1. the gas-phase dissociative ionization e⁻ + Rh(SiH3)(CO) → Rh(CO) + SiH3⁺ + 2 e⁻: CCSD(T)//ωB97X-D3(BJ) (remark: not checked against measurements; some of this molecule's thresholds have a large triples correction) thermochemical threshold energy at 0 K 11.08 eV
2. P42/nmc-phase Hf0.5Zr0.5O2 whose cation sites are 6.25% Ca and whose O sites are 3.12% vacant, the vacancies compensating the dopant, clamped to the polar phase's (001) plane at 0% biaxial strain, in its own lowest orientation, one quasi-random Hf15Zr15Ca2O62 cell: r2SCAN+rVV10 (remark: not checked against measurements; the tetragonal cell is distorted, and is tetragonal only on average) shortest edge of the pseudocubic cell 5.045 Å, middle edge of the pseudocubic cell 5.090 Å, longest edge of the pseudocubic cell 5.257 Å
3. short-circuited RuO2(100)/Hf0.5Zr0.5O2(001)/RuO2(100) capacitor with a polar Pca2_1 film and O-terminated electrodes, 8 cation planes thick, ordered alloy, rutile RuO2 strained to fit the film, abrupt single-domain model, polarization counted from cubic fluorite, polarized from bottom to top, with one O vacancy in the outermost layer at the top interface, one per 79 Å², neutral cell, planes counted from the interface that the polarization points away from: r2SCAN+rVV10 (remark: not checked against measurements; the film became distorted at an interface) out-of-plane polar cation-anion offset in cation plane 2 0.05 Å, out-of-plane polar cation-anion offset in cation plane 3 0.16 Å, out-of-plane polar cation-anion offset in cation plane 4 0.15 Å, out-of-plane polar cation-anion offset in cation plane 5 0.16 Å, out-of-plane polar cation-anion offset in cation plane 6 0.15 Å, out-of-plane polar cation-anion offset in cation plane 7 0.16 Å
4. aqueous-phase breaking of the Ge-H bond of GeF3-H by the F⁻ ion, 3 further explicit waters, etchant at 1 mol/L, a second alternative to the lowest path found, associative path: ωB97M-V/SMD//B3LYP-D4 (remark: this method missed its lab check; rough, as a constrained structure stands in for a saddle; ωB97M-V's barriers for Ge and SiGe are far above those from measured etch rates) Gibbs energy barrier at 25 °C (largest rise from the reactants or any minimum reached first) 98.9 kJ/mol
5. SiF2 adsorbed on W(110): detailed balance with unit sticking on RPBE//rev-vdW-DF2 (remark: the same calculation in rev-vdW-DF2 missed its lab check on binding energies) log10 of the desorption rate constant in s⁻¹ (200 °C) -3.6, log10 of the desorption rate constant in s⁻¹ (300 °C) -0.1, log10 of the desorption rate constant in s⁻¹ (400 °C) 2.3
6. interstitial Ni in amorphous SiO2, charge 0, mean over cells: PBEsol on r2SCAN geometries (remark: not checked against measurements; a learned potential made the glass; an electronic state is unsure) barrier to migrate 10 Å from its lowest site 1.26 eV
7. m-hafnium oxide, Si-N pair (Si_Hf–N_i), charge -1, on the O site with 4 Hf at 2.14 to 2.25 Å, atom: O with 1 N at 1.45 Å and 2 Hf at 2.06 to 2.09 Å, 1.5 Å from the defect: r2SCAN ΔSCF (remark: such values missed their lab check) core-level O 1s binding-energy shift (relative to the same site in the perfect crystal) 0.58 eV, core-level O 1s binding-energy shift (relative to the mean over O's sites in the perfect crystal) 0.82 eV, initial-state part of the O 1s shift (relative to the same site in the perfect crystal) 0.48 eV, final-state (screening) part of the O 1s shift (relative to the same site in the perfect crystal) 0.10 eV
8. In-Ga-Zn oxide (amorphous, 5:1:6 metal atomic ratio), Zn atom (bonded to 4 O; 3.23 Å from the defect) at an O vacancy (charge 0; the missing O was bonded to 2 In and 1 Ga; nearest metals Ga at 1.5 Å, In at 1.8 Å, Zn at 3.2 Å, In at 3.3 Å and Zn at 3.4 Å): HSE06 on r2SCAN geometries (remark: such values missed their lab check; a learned potential made the glass; includes a lasting rearrangement of the glass) quadrupole coupling C_Q of ⁶⁷Zn 27.5 MHz
9. a-InGaZnO4 cooled at a rate of 270 × 10¹² K/s, In atom (bonded to 5 O; 3.31 Å from the defect) at an O vacancy (charge +2; the missing O was bonded to 1 In, 1 Ga and 1 Zn; nearest metals Zn at 2.0 Å, In at 2.3 Å, Ga at 2.5 Å, Zn at 3.1 Å and In at 3.3 Å): r²SCAN (remark: not checked against measurements; a learned potential made the glass; without the cell's charged background, about 0.2 eV higher per unit of positive charge; with the core hole its sign may differ) initial-state In 1s binding-energy shift (relative to its element's mean in the defect-free film) 0.00 eV, initial-state In 1s binding-energy shift (relative to the same atom without the defect) 0.04 eV
10. dissociation of adsorbed NO into adsorbed N and O on Cu(111): harmonic transition-state theory on optB88-vdW//rev-vdW-DF2 (remark: the same calculation in rev-vdW-DF2 missed its lab check on barriers) log10 of the forward rate constant in s⁻¹ (200 °C) -3.3, log10 of the forward rate constant in s⁻¹ (300 °C) -0.6, log10 of the forward rate constant in s⁻¹ (400 °C) 1.3, log10 of the backward rate constant in s⁻¹ (300 °C, per site at unit coverages) -1.4
11. single potassium adatom on suspended monolayer NbS2 (1H polytype) without defects: r2SCAN+rVV10 on rev-vdW-DF2 geometries (remark: this method missed its lab check; noisy, as this method makes the sheet falsely magnetic) binding energy (at its deepest site, against the free atom, positive if bound) 3.64 eV, energy relative to the free atom (at the transition state for passing through) 4.50 eV
12. gaseous tin dichloride (SnCl2), Cl atom (bonded to Sn; one of 2 alike), isolated molecule: r2SCAN+rVV10 bond length Cl-Sn 2.37 Å
13. Al-Ca compound Al2Ca (Fd-3m, cubic), Al vacancy (V_Al): RPBE + transition-state theory with r2SCAN vibrations (remark: the same calculation in r2SCAN missed its lab check on diffusion in compounds) log10 of the defect's own diffusion coefficient in cm²/s at 300 °C -8.4
14. wurtzite AlN (P63mc), Be on Al's site next to a vacancy of Al, net spin 1 μB at charge +1 and 0 μB at charge 0, in a metastable form at charge 0: HSE06 (remark: the same atoms are lower as another defect; such values missed their lab check) relaxation energy (charge +1, from the geometry of charge 0) 0.66 eV, Huang Rhys factor (charge +1, from the geometry of charge 0) 10, effective phonon energy (charge +1, along the +1/0 configuration coordinate) 54 meV, relaxation energy (charge 0, from the geometry of charge +1) 0.82 eV, Huang Rhys factor (charge 0, from the geometry of charge +1) 12, effective phonon energy (charge 0, along the +1/0 configuration coordinate) 60 meV
15. gas-phase dissociative electron attachment e⁻ + GeCl4(NMe3) → GeCl4⁻ + NMe3: ωB97M-V//ωB97X-D3(BJ) (remark: not checked against measurements) thermochemical threshold energy at 0 K -1.68 eV
16. fourth intermediate in the aqueous cleavage of the Si-N bond of SiF3-N(SiH3)2 (a cluster model of silicon nitride) by NH2O⁻, 3 further explicit waters, etchant at 1 mol/L, associative path; at this point: adduct: ωB97M-V/SMD//B3LYP-D4 Si-N Wiberg bond order (bond to the leaving group) 0.54, intrinsic atomic orbital charge on the central Si 1.88 e, intrinsic atomic orbital charge on the leaving N -1.33 e